At the PET-MAD-S 1.6 (machine-learned potential) level, Cd4 Hg1 S1 Te4 (Imm2) shows a formation energy of -0.52 eV/atom.

According to RPBE, a sheet of FePS3 (remark: doubtful: it includes the strain energy of another functional's geometry) has a formation energy of -0.16 eV/atom.

According to revPBE, SnGeSi14 (Amm2) (remark: doubtful: it includes the strain energy of another functional's geometry) has a formation energy of 0.06 eV/atom.

At the PET-MAD-S 1.6 (machine-learned potential) level, CdAl (R-3m) shows a formation energy of 0.14 eV/atom.

At the r²SCAN+D3(BJ) level, BiSbSe2Te (R3m) shows a formation energy of -0.26 eV/atom.

At the r²SCAN+D4+SOC level, potassium mercury arsenide (KHgAs) (P6_3/mmc) (remark: doubtful: it includes the strain energy of another functional's geometry) shows a formation energy of -0.47 eV/atom.

At the GGA-PBE level, LiNbO3-type LiOsO3 (R3c) (remark: doubtful: it includes the strain energy of another functional's geometry) shows a formation energy of -1.39 eV/atom.

At the PBE+D3 level, Br1 Cl1 Na2 (P4/mmm) (remark: doubtful: it includes the strain energy of another functional's geometry) shows a formation energy of -1.90 eV/atom.